Computed values

Formula	Case	Method	Remark	Core-level C 1s binding energy (from the vacuum level of the adsorbate-free surface, calibrated to one measured line) [eV]
SiO2 (amorphous, Si-CH3 coverage 4.1 nm⁻²)	C atom (in a molecule with no bond to the surface; bonded to 2 H, N and C; one of 4 alike) of intact adsorbed SiH2(NEt2)2, surface coverage 0.69 nm⁻²	r²SCAN ΔSCF on r²SCAN+rVV10 geometries	its lab check passed, but had no case like this; one small patch, and a learned potential made the glass	290.02